Calculated properties

PET-OMat-S (machine-learned potential) run on La2VWN4 (P4/mmm), 1 + 1 superlattice finished: incompressibility = 169 GPa
MACE-MPA-0 (machine-learned potential) run on Pd2NiPtSi2 (No. 115), 1:1 superlattice finished: incompressibility = 181 GPa
PET-OMat-S (machine-learned potential) run on RbKAgP (No. 40) finished: incompressibility = 20 GPa
SG4 run on Hg2SeS (No. 115), 1:1 superlattice finished: incompressibility = 55 GPa
MACE-MPA-0 (machine-learned potential) run on HfZrIr3Ni3 (No. 47), 2:2 superlattice finished: incompressibility = 218 GPa
MEAM (force field) run on Mn3Fe3Co2 (No. 11), 2:2 superlattice finished: incompressibility = 173 GPa
PET-MAD-S 1.6 (machine-learned potential) run on Zr2CN (No. 59), 2:2 superlattice finished: incompressibility = 217 GPa
PBEsol run on Zn2C (No. 225) finished: incompressibility = 148 GPa
r2SCAN run on SnS2 (I-42d) finished: incompressibility = 15 GPa [experiment: SnS2 (berndtite, P-3m1): bulk modulus = 29 GPa (single crystal, isothermal, linear P-V fit to 5 GPa, static compression)]
PET-MAD-S 1.6 (machine-learned potential) run on CdPbAs2 (No. 122) finished: incompressibility = 50 GPa
MACE-MPA-0 (machine-learned potential) run on Mg4NiPdAl2 (No. 187), 1:1 superlattice finished: incompressibility = 73 GPa
PET-MAD-S 1.6 (machine-learned potential) run on Pd2Te (No. 194) finished: incompressibility = 112 GPa